According to r²SCAN+rVV10, the (011) surface of Hg3InI4 in Cmcm has a specific surface energy of 0.2 J m-2.
At the r²SCAN level, the (11-3) YNb2O5N surface in P1 (remark: may be polar) shows a specific surface energy of 1.2 J m-2.
At the r²SCAN level, the (101) ordered FeGa0.5Al0.5 surface in Pmmm shows a specific surface energy of 1.5 J m-2.
At the r²SCAN level, the (103) surface of YZrRu2 in P4/mmm shows a specific surface energy of 2.1 J m-2.
According to r²SCAN, the (20-25) Hf3O surface in R-3c has a specific surface energy of 2.3 J m-2.
At the r²SCAN level, the (210) LiSrSb surface in Pnma shows a specific surface energy of 0.6 J m-2.
At the r²SCAN level, the (01-12) La2SbH3 surface in P-3m1 shows a specific surface energy of 0.7 J m-2.
According to r²SCAN, the (110) Gd3Ni6Si2 surface in Im-3m has a specific surface energy of 1.5 J m-2.